Relaxed structures from a DFT study of Ta at the coincidence interface of Mo(110) with Ti(0001)

They can include metastable forms and reference structures, such as a clean host or a free molecule. Learned potentials proposed many of the starting structures, and made any amorphous part.

A slab (Mo90TaTi56, net moment 12.9 μB), relaxed in r2SCAN with the first 29 atoms held:
147
Lattice="0 7.7175 0 -13.6428 0 0 0 0 33.23" pbc="T T F"
Ti -8.291 3.054 13.339
Ti -9.329 5.986 13.331
Ti -7.268 0.128 13.408
Ti -10.351 1.197 13.42
Ti -13.25 1.734 13.438
Ti -2.464 1.994 13.427
Ti -5.329 2.305 13.435
Ti -11.328 4.028 13.448
Ti -0.557 4.403 13.429
Ti -3.414 4.654 13.423
Ti -6.286 5.035 13.434
Ti -1.513 7.059 13.43
Ti -4.371 7.33 13.424
Ti -12.299 6.763 13.455
Mo -11.559 0.61 15.735
Mo -0.627 0.633 15.671
Mo -8.83 0.688 15.682
Mo -3.367 0.73 15.662
Mo -6.092 0.772 15.713
Mo -12.452 3.169 15.702
Mo -9.736 3.237 15.693
Mo -1.538 3.235 15.662
Mo -7.003 3.317 15.715
Mo -4.283 3.332 15.669
Mo -13.357 5.752 15.683
Mo -10.648 5.784 15.722
Mo -2.453 5.841 15.659
Mo -7.922 5.859 15.689
Mo -5.194 5.923 15.683
Ta -10.312 5.623 4.86
Ti -6.782 3.645 6.448
Ti -2.88 0.377 6.472
Ti -5.836 0.861 6.544
Ti -8.725 1.443 6.48
Ti -11.581 2.13 6.509
Ti -0.872 2.549 6.529
Ti -3.815 3.113 6.459
Ti -12.504 4.849 6.47
Ti -1.856 5.348 6.492
Ti -4.844 5.852 6.483
Ti -7.927 6.334 6.512
Ti -13.465 7.527 6.454
Ti -9.687 4.232 6.877
Ti -10.625 6.978 6.935
Ti -1.527 7.068 8.646
Ti -7.44 0.317 8.706
Ti -13.186 1.48 8.701
Ti -2.513 2.055 8.676
Ti -5.385 2.589 8.655
Ti -0.564 4.275 8.687
Ti -3.475 4.791 8.659
Ti -6.411 5.321 8.662
Ti -4.442 7.515 8.68
Ti -10.287 1.185 8.841
Ti -8.196 3.044 8.799
Ti -12.4 6.477 8.839
Ti -11.421 3.783 8.857
Ti -9.223 5.918 9.047
Ti -2.887 0.369 11.099
Ti -5.749 0.818 11.087
Ti -0.953 2.65 11.104
Ti -3.832 3.078 11.1
Ti -6.662 3.539 11.098
Ti -9.688 4.042 11.137
Ti -1.913 5.382 11.089
Ti -4.781 5.784 11.102
Ti -10.771 7.033 11.121
Ti -0.027 7.634 11.137
Ti -8.626 1.251 11.16
Ti -11.73 2.103 11.166
Ti -12.664 4.885 11.169
Ti -7.557 6.257 11.16
Mo -10.629 1.949 17.925
Mo -13.37 1.957 17.889
Mo -7.923 1.991 17.934
Mo -5.19 1.994 17.886
Mo -2.458 1.977 17.866
Mo -11.542 4.519 17.91
Mo -8.824 4.548 17.943
Mo -0.636 4.533 17.875
Mo -6.104 4.572 17.895
Mo -3.368 4.557 17.866
Mo -12.459 7.097 17.902
Mo -9.724 7.104 17.941
Mo -7.016 7.144 17.914
Mo -4.279 7.134 17.874
Mo -1.547 7.113 17.869
Mo -11.558 0.685 20.131
Mo -8.821 0.688 20.137
Mo -6.088 0.692 20.124
Mo -3.365 0.694 20.108
Mo -0.642 0.682 20.112
Mo -12.466 3.253 20.123
Mo -9.735 3.263 20.138
Mo -6.996 3.261 20.131
Mo -4.273 3.27 20.111
Mo -1.551 3.259 20.108
Mo -13.375 5.824 20.117
Mo -10.648 5.833 20.136
Mo -7.906 5.832 20.136
Mo -5.181 5.841 20.115
Mo -2.457 5.835 20.106
Mo -2.457 1.975 22.346
Mo -3.364 4.548 22.345
Mo -0.641 4.548 22.347
Mo -4.273 7.12 22.347
Mo -1.55 7.12 22.346
Mo -13.376 1.975 22.35
Mo -10.644 1.974 22.361
Mo -7.912 1.975 22.36
Mo -5.181 1.975 22.352
Mo -11.555 4.547 22.36
Mo -8.822 4.547 22.36
Mo -6.091 4.548 22.356
Mo -12.466 7.12 22.355
Mo -9.733 7.119 22.361
Mo -7.001 7.121 22.359
Mo -11.556 0.69 24.595
Mo -8.823 0.689 24.599
Mo -6.09 0.688 24.594
Mo -3.365 0.689 24.588
Mo -0.64 0.689 24.589
Mo -12.466 3.262 24.593
Mo -9.734 3.261 24.599
Mo -7 3.261 24.596
Mo -4.273 3.261 24.59
Mo -1.549 3.261 24.587
Mo -13.374 5.834 24.591
Mo -10.646 5.834 24.597
Mo -7.911 5.834 24.598
Mo -5.181 5.833 24.592
Mo -2.457 5.834 24.587
Mo -13.375 1.978 26.719
Mo -10.645 1.978 26.72
Mo -7.912 1.973 26.719
Mo -5.181 1.972 26.718
Mo -2.456 1.975 26.718
Mo -8.823 4.547 26.719
Mo -6.091 4.544 26.719
Mo -3.364 4.546 26.718
Mo -11.556 4.551 26.72
Mo -0.641 4.551 26.718
Mo -12.466 7.123 26.719
Mo -9.734 7.122 26.719
Mo -7.001 7.117 26.719
Mo -4.272 7.117 26.718
Mo -1.549 7.122 26.718

A slab (Mo90TaTi56, net moment 12.9 μB), relaxed in r2SCAN with the first 29 atoms held:
147
Lattice="0 7.7175 0 -13.6428 0 0 0 0 33.23" pbc="T T F"
Ti -8.291 3.054 13.339
Ti -9.329 5.986 13.331
Ti -7.268 0.128 13.408
Ti -10.351 1.197 13.42
Ti -13.25 1.734 13.438
Ti -2.464 1.994 13.427
Ti -5.329 2.305 13.435
Ti -11.328 4.028 13.448
Ti -0.557 4.403 13.429
Ti -3.414 4.654 13.423
Ti -6.286 5.035 13.434
Ti -1.513 7.059 13.43
Ti -4.371 7.33 13.424
Ti -12.299 6.763 13.455
Mo -11.559 0.61 15.735
Mo -0.627 0.633 15.671
Mo -8.83 0.688 15.682
Mo -3.367 0.73 15.662
Mo -6.092 0.772 15.713
Mo -12.452 3.169 15.702
Mo -9.736 3.237 15.693
Mo -1.538 3.235 15.662
Mo -7.003 3.317 15.715
Mo -4.283 3.332 15.669
Mo -13.357 5.752 15.683
Mo -10.648 5.784 15.722
Mo -2.453 5.841 15.659
Mo -7.922 5.859 15.689
Mo -5.194 5.923 15.683
Ta -9.377 2.978 4.864
Ti -5.796 0.884 6.44
Ti -2.843 0.365 6.462
Ti -11.527 2.09 6.485
Ti -0.869 2.598 6.502
Ti -3.86 3.109 6.47
Ti -6.949 3.568 6.498
Ti -12.478 4.768 6.466
Ti -1.9 5.345 6.48
Ti -4.861 5.83 6.54
Ti -7.767 6.382 6.466
Ti -10.611 7.071 6.525
Ti -13.542 7.51 6.538
Ti -8.719 1.464 6.817
Ti -9.646 4.213 6.985
Ti -13.23 1.518 8.698
Ti -2.5 2.049 8.655
Ti -5.411 2.56 8.651
Ti -0.556 4.324 8.657
Ti -3.472 4.764 8.681
Ti -6.47 5.267 8.687
Ti -12.217 6.449 8.712
Ti -1.544 7.031 8.682
Ti -4.413 7.549 8.661
Ti -7.227 0.279 8.765
Ti -10.421 1.033 8.861
Ti -11.441 3.72 8.865
Ti -9.306 6.134 8.858
Ti -8.223 3.097 9.033
Ti -2.869 0.37 11.097
Ti -5.732 0.813 11.094
Ti -0.944 2.655 11.096
Ti -3.82 3.062 11.103
Ti -6.585 3.524 11.14
Ti -9.751 4.18 11.108
Ti -1.921 5.373 11.104
Ti -4.791 5.806 11.088
Ti -7.608 6.214 11.136
Ti -13.626 7.625 11.122
Ti -8.662 1.205 11.152
Ti -11.698 2.106 11.176
Ti -12.688 4.888 11.156
Ti -10.767 7.014 11.162
Mo -10.629 1.949 17.925
Mo -13.37 1.957 17.889
Mo -7.923 1.991 17.934
Mo -5.19 1.994 17.886
Mo -2.457 1.976 17.867
Mo -11.543 4.519 17.91
Mo -8.824 4.548 17.943
Mo -0.636 4.532 17.875
Mo -6.103 4.572 17.896
Mo -3.369 4.557 17.867
Mo -12.459 7.097 17.902
Mo -9.724 7.103 17.941
Mo -7.016 7.144 17.913
Mo -4.279 7.134 17.875
Mo -1.548 7.112 17.869
Mo -11.558 0.684 20.131
Mo -8.821 0.688 20.137
Mo -6.088 0.691 20.124
Mo -3.365 0.694 20.108
Mo -0.643 0.682 20.112
Mo -12.466 3.253 20.123
Mo -9.736 3.262 20.138
Mo -6.996 3.261 20.131
Mo -4.273 3.269 20.111
Mo -1.551 3.259 20.108
Mo -13.375 5.824 20.117
Mo -10.649 5.833 20.136
Mo -7.907 5.831 20.136
Mo -5.181 5.84 20.116
Mo -2.458 5.835 20.106
Mo -2.457 1.975 22.345
Mo -3.365 4.547 22.345
Mo -0.642 4.547 22.347
Mo -4.273 7.12 22.347
Mo -1.55 7.12 22.346
Mo -13.376 1.975 22.35
Mo -10.644 1.973 22.361
Mo -7.912 1.975 22.36
Mo -5.181 1.975 22.352
Mo -11.555 4.546 22.359
Mo -8.822 4.547 22.36
Mo -6.091 4.548 22.356
Mo -12.466 7.119 22.355
Mo -9.733 7.119 22.361
Mo -7.002 7.12 22.359
Mo -11.556 0.689 24.595
Mo -8.823 0.688 24.599
Mo -6.09 0.688 24.594
Mo -3.365 0.688 24.588
Mo -0.641 0.688 24.589
Mo -12.466 3.262 24.593
Mo -9.734 3.261 24.598
Mo -7.001 3.261 24.596
Mo -4.273 3.261 24.59
Mo -1.549 3.261 24.587
Mo -13.375 5.834 24.591
Mo -10.646 5.834 24.597
Mo -7.912 5.833 24.598
Mo -5.182 5.833 24.592
Mo -2.457 5.834 24.587
Mo -13.375 1.978 26.718
Mo -10.646 1.978 26.72
Mo -7.912 1.972 26.719
Mo -5.182 1.971 26.718
Mo -2.457 1.975 26.718
Mo -8.823 4.547 26.719
Mo -6.091 4.544 26.719
Mo -3.364 4.545 26.718
Mo -11.556 4.55 26.719
Mo -0.641 4.55 26.718
Mo -12.466 7.123 26.719
Mo -9.734 7.121 26.719
Mo -7.001 7.116 26.719
Mo -4.272 7.117 26.718
Mo -1.549 7.121 26.718

A slab (Mo90TaTi56, net moment 8.9 μB), relaxed in r2SCAN with the first 29 atoms held:
147
Lattice="0 7.7175 0 -13.6428 0 0 0 0 33.23" pbc="T T F"
Ti -8.291 3.054 13.339
Ti -9.329 5.986 13.331
Ti -7.268 0.128 13.408
Ti -10.351 1.197 13.42
Ti -13.25 1.734 13.438
Ti -2.464 1.994 13.427
Ti -5.329 2.305 13.435
Ti -11.328 4.028 13.448
Ti -0.557 4.403 13.429
Ti -3.414 4.654 13.423
Ti -6.286 5.035 13.434
Ti -1.513 7.059 13.43
Ti -4.371 7.33 13.424
Ti -12.299 6.763 13.455
Mo -11.559 0.61 15.735
Mo -0.627 0.633 15.671
Mo -8.83 0.688 15.682
Mo -3.367 0.73 15.662
Mo -6.092 0.772 15.713
Mo -12.452 3.169 15.702
Mo -9.736 3.237 15.693
Mo -1.538 3.235 15.662
Mo -7.003 3.317 15.715
Mo -4.283 3.332 15.669
Mo -13.357 5.752 15.683
Mo -10.648 5.784 15.722
Mo -2.453 5.841 15.659
Mo -7.922 5.859 15.689
Mo -5.194 5.923 15.683
Ta -10.26 5.616 4.859
Ti -6.787 3.644 6.434
Ti -2.879 0.375 6.472
Ti -5.829 0.865 6.536
Ti -8.727 1.436 6.475
Ti -11.571 2.142 6.512
Ti -0.869 2.545 6.529
Ti -3.806 3.115 6.456
Ti -12.477 4.86 6.499
Ti -1.85 5.351 6.487
Ti -4.838 5.847 6.483
Ti -7.913 6.334 6.511
Ti -13.453 7.528 6.453
Ti -9.675 4.229 6.895
Ti -10.623 6.984 6.936
Ti -5.382 2.592 8.646
Ti -1.524 7.068 8.644
Ti -7.435 0.318 8.705
Ti -13.182 1.481 8.701
Ti -2.513 2.053 8.677
Ti -0.566 4.275 8.683
Ti -3.468 4.793 8.658
Ti -6.412 5.311 8.661
Ti -4.446 7.513 8.678
Ti -10.284 1.187 8.841
Ti -8.188 3.037 8.798
Ti -12.399 6.483 8.848
Ti -11.421 3.779 8.871
Ti -9.234 5.922 9.05
Ti -2.888 0.367 11.099
Ti -5.747 0.819 11.087
Ti -0.951 2.651 11.104
Ti -3.831 3.079 11.098
Ti -6.659 3.536 11.098
Ti -9.685 4.04 11.133
Ti -1.913 5.383 11.09
Ti -4.781 5.785 11.102
Ti -10.772 7.03 11.123
Ti -0.031 7.637 11.138
Ti -8.624 1.249 11.159
Ti -11.732 2.099 11.167
Ti -12.668 4.886 11.172
Ti -7.556 6.256 11.16
Mo -10.629 1.949 17.925
Mo -13.37 1.957 17.889
Mo -7.923 1.991 17.934
Mo -5.19 1.994 17.886
Mo -2.458 1.976 17.866
Mo -11.542 4.519 17.91
Mo -8.824 4.548 17.943
Mo -0.636 4.532 17.875
Mo -6.104 4.572 17.895
Mo -3.369 4.557 17.867
Mo -12.459 7.097 17.902
Mo -9.724 7.103 17.941
Mo -7.016 7.144 17.914
Mo -4.279 7.134 17.874
Mo -1.547 7.112 17.869
Mo -11.558 0.684 20.131
Mo -8.821 0.688 20.137
Mo -6.088 0.691 20.124
Mo -3.365 0.694 20.108
Mo -0.643 0.682 20.112
Mo -12.466 3.253 20.123
Mo -9.736 3.262 20.138
Mo -6.996 3.261 20.131
Mo -4.273 3.269 20.111
Mo -1.551 3.259 20.108
Mo -13.375 5.824 20.117
Mo -10.649 5.833 20.136
Mo -7.907 5.831 20.136
Mo -5.181 5.84 20.115
Mo -2.458 5.835 20.106
Mo -2.457 1.975 22.346
Mo -3.365 4.547 22.345
Mo -0.642 4.547 22.347
Mo -4.273 7.12 22.347
Mo -1.55 7.12 22.346
Mo -13.376 1.975 22.35
Mo -10.644 1.973 22.361
Mo -7.912 1.975 22.36
Mo -5.182 1.975 22.352
Mo -11.555 4.546 22.36
Mo -8.823 4.547 22.36
Mo -6.091 4.548 22.356
Mo -12.466 7.119 22.355
Mo -9.733 7.119 22.361
Mo -7.002 7.12 22.359
Mo -11.556 0.689 24.595
Mo -8.823 0.688 24.599
Mo -6.091 0.688 24.594
Mo -3.365 0.688 24.588
Mo -0.641 0.688 24.589
Mo -12.466 3.262 24.593
Mo -9.735 3.261 24.599
Mo -7.001 3.261 24.596
Mo -4.273 3.261 24.59
Mo -1.549 3.261 24.587
Mo -13.375 5.834 24.591
Mo -10.646 5.834 24.597
Mo -7.912 5.833 24.598
Mo -5.182 5.833 24.592
Mo -2.457 5.834 24.587
Mo -13.376 1.978 26.719
Mo -10.646 1.978 26.72
Mo -7.912 1.972 26.719
Mo -5.182 1.971 26.718
Mo -2.457 1.974 26.718
Mo -8.823 4.547 26.719
Mo -6.091 4.544 26.719
Mo -3.364 4.545 26.718
Mo -11.556 4.55 26.72
Mo -0.641 4.55 26.718
Mo -12.466 7.123 26.719
Mo -9.735 7.121 26.719
Mo -7.002 7.116 26.719
Mo -4.272 7.117 26.718
Mo -1.549 7.121 26.718
